Computed values

| crystal | space group | method | result |
|---|---|---|---|
| Tl5Se2I | I4/mcm, #140 | HSE | calculated bandgap energy 1.0 eV |
| Zn2CaGe2 | I4/mmm, #139 | r²SCAN | crystallographic density Dx 5.47 g/cm3; energy relative to the most stable decomposition products 23 meV per atom; cohesive energy per atom 2.93 eV per atom; density of states at the Fermi energy 0.21 per eV per atom |